Calculated properties

When HgHfF₆ (mercury hafnium fluoride) [R3̄] is calculated with HSE, the formation energy is -3.04 eV/atom.
We ran evGW0@r2SCAN on GeSi₅C₆ [P31m] and found that its calculated E_g is 3.17 eV.